Simulation summary

Q: What does PBEsol give for Bi2ErLi3 in No. 164?
A: The density is 7.583 g/cm³, the mean distance to the nearest neighbour is 2.864 Å, the lattice constant a is 4.644 Å, the lattice constant c is 7.106 Å and the mean distance from the Er site to its 14 nearest neighbours is 3.430 Å.

Q: What does r²SCAN give for CsCl-type CoSi in Pm-3m (+1.6% uniaxial strain along [001])?
A: The density is 6.824 g/cm³, the mean distance to the nearest neighbour is 2.396 Å, the shortest distance from Co to its first shell of neighbours is 2.396 Å, the longest distance from Co to its first shell of neighbours is 2.396 Å and the mean transverse strain is -0.559 %.
In the lab, unstrained CoSi (FeSi type, P213) shows a density of 6.571 g/cm³ (X-ray).

Q: What does r²SCAN give for Ag4CdAs2 in No. 166?
A: The density is 8.724 g/cm³, the mean distance to the nearest neighbour is 2.745 Å, the lattice constant a is 4.660 Å, the lattice constant c is 21.07 Å and the mean distance from the Cd site to its 14 nearest neighbours is 3.151 Å.

Task: estimate the rev-vdW-DF2 result for C2N2S2 in P212121.
Answer: density 1.705 g/cm³, mean distance to the nearest neighbour 1.343 Å, lattice constant a 5.387 Å, lattice constant b 6.336 Å, lattice constant c 13.26 Å and mean distance from the S site to its first shell of neighbours 1.684 Å